Computed values

Al₃CuSr in I4mm, No. 107 by r²SCAN -> colour CIELAB (L*) 80, colour CIELAB (a*) -1, colour CIELAB (b*) 5, colour CIELAB (C*) 5
AgZr₂ in P4/nmm, No. 129 by r²SCAN -> colour CIELAB (L*) 78, colour CIELAB (a*) -2, colour CIELAB (b*) -2, colour CIELAB (C*) 3
Mo₂Ti₆Zr in P3̄m1, No. 164 by r²SCAN -> colour CIELAB (L*) 78, colour CIELAB (a*) 2, colour CIELAB (b*) 2, colour CIELAB (C*) 2
Y5Ir4Zn in P4/mmm by r²SCAN -> colour CIELAB (L*) 77, colour CIELAB (a*) 7, colour CIELAB (b*) 19, colour CIELAB (C*) 20
Mo₄V₅ in I4/mmm, No. 139 by r²SCAN -> colour CIELAB (L*) 82, colour CIELAB (a*) -2, colour CIELAB (b*) 2, colour CIELAB (C*) 3
Y2MgNi2 in Cmmm by r²SCAN -> colour CIELAB (L*) 80, colour CIELAB (a*) 0.00, colour CIELAB (b*) 4, colour CIELAB (C*) 4
Ga₃Ir in Imm2, No. 44 by r²SCAN -> colour CIELAB (L*) 78, colour CIELAB (a*) -1, colour CIELAB (b*) 0.00, colour CIELAB (C*) 1
ordered Hf₀.₂₅Zr₀.₇₅Ru in R3̄m, No. 166 by r²SCAN -> colour CIELAB (L*) 76, colour CIELAB (a*) 2, colour CIELAB (b*) 3, colour CIELAB (C*) 3
Mg₈PtSn₂ in Immm, No. 71 by r²SCAN -> colour CIELAB (L*) 87, colour CIELAB (a*) -2, colour CIELAB (b*) -1, colour CIELAB (C*) 3
AgIn₃La₂Pt₂Y in Amm2, No. 38 by r²SCAN -> colour CIELAB (L*) 77, colour CIELAB (a*) 1, colour CIELAB (b*) 3, colour CIELAB (C*) 3
GaMg₃Sr₄ in P4/mmm, No. 123 by r²SCAN -> colour CIELAB (L*) 82, colour CIELAB (a*) -5, colour CIELAB (b*) 3, colour CIELAB (C*) 6
Ta2NiRu in I4/mmm by r²SCAN -> colour CIELAB (L*) 82, colour CIELAB (a*) -1, colour CIELAB (b*) 1, colour CIELAB (C*) 2
La₂Rh₃ in Fdd2, No. 43 by r²SCAN -> colour CIELAB (L*) 80, colour CIELAB (a*) 0.00, colour CIELAB (b*) 1, colour CIELAB (C*) 1
Au₂Ga₃Mg₃Pt in P6̄2m, No. 189 by r²SCAN -> colour CIELAB (L*) 88, colour CIELAB (a*) 0.00, colour CIELAB (b*) 14, colour CIELAB (C*) 14
cubic GeSe by r²SCAN -> colour CIELAB (L*) 89, colour CIELAB (a*) -7, colour CIELAB (b*) 4, colour CIELAB (C*) 8
Zr2Rh in I4/mcm by r²SCAN -> colour CIELAB (L*) 81, colour CIELAB (a*) -2, colour CIELAB (b*) 6, colour CIELAB (C*) 6
Sc4IrZn2Ga in R-3m by r²SCAN -> colour CIELAB (L*) 74, colour CIELAB (a*) 1, colour CIELAB (b*) 5, colour CIELAB (C*) 5
Ta₃W in Immm, No. 71 by r²SCAN -> colour CIELAB (L*) 75, colour CIELAB (a*) 1, colour CIELAB (b*) 0.00, colour CIELAB (C*) 1
ZrGa6Al in Cmmm by r²SCAN -> colour CIELAB (L*) 87, colour CIELAB (a*) 0.00, colour CIELAB (b*) 0.00, colour CIELAB (C*) 0.00
PSbTiZr in P6₃mc, No. 186 by r²SCAN -> colour CIELAB (L*) 74, colour CIELAB (a*) 2, colour CIELAB (b*) 0.00, colour CIELAB (C*) 2
InLaMg₁₁ in C2/m, No. 12 by r²SCAN -> colour CIELAB (L*) 89, colour CIELAB (a*) 2, colour CIELAB (b*) 0.00, colour CIELAB (C*) 2
In₅La₂Zn₃ in Ibam, No. 72 by r²SCAN -> colour CIELAB (L*) 82, colour CIELAB (a*) 1, colour CIELAB (b*) -2, colour CIELAB (C*) 2
Sc8Ge3Te4Se in R-3m by r²SCAN -> colour CIELAB (L*) 68, colour CIELAB (a*) 5, colour CIELAB (b*) 1, colour CIELAB (C*) 5
AlC₂Zr₃ MAX phase in P6₃/mmc, No. 194 by r²SCAN -> colour CIELAB (L*) 73, colour CIELAB (a*) -1, colour CIELAB (b*) 0.00, colour CIELAB (C*) 1
Ga₂LiRu in Fm3̄m, No. 225 by r²SCAN -> colour CIELAB (L*) 82, colour CIELAB (a*) 0.00, colour CIELAB (b*) 2, colour CIELAB (C*) 2
InO₆PtTe in P4₂nm, No. 102 by r²SCAN -> colour CIELAB (L*) 49, colour CIELAB (a*) 3, colour CIELAB (b*) -2, colour CIELAB (C*) 4
Y3Au4Si4 in Immm by r²SCAN -> colour CIELAB (L*) 70, colour CIELAB (a*) -1, colour CIELAB (b*) 2, colour CIELAB (C*) 2
YPtCuAl2 in I4mm by r²SCAN -> colour CIELAB (L*) 82, colour CIELAB (a*) 2, colour CIELAB (b*) 11, colour CIELAB (C*) 11
AlGa₃Zn in P1̄, No. 2 by r²SCAN -> colour CIELAB (L*) 94, colour CIELAB (a*) -1, colour CIELAB (b*) -1, colour CIELAB (C*) 1
Ca2Rh4Sb3As in P-4m2 by r²SCAN -> colour CIELAB (L*) 74, colour CIELAB (a*) 0.00, colour CIELAB (b*) 9, colour CIELAB (C*) 9
Cu₃Ga₄GeLa₂ in P4̄m2, No. 115 by r²SCAN -> colour CIELAB (L*) 79, colour CIELAB (a*) 2, colour CIELAB (b*) 2, colour CIELAB (C*) 3
Au₂LaPd₃ in P6/mmm, No. 191 by r²SCAN -> colour CIELAB (L*) 81, colour CIELAB (a*) -1, colour CIELAB (b*) 3, colour CIELAB (C*) 3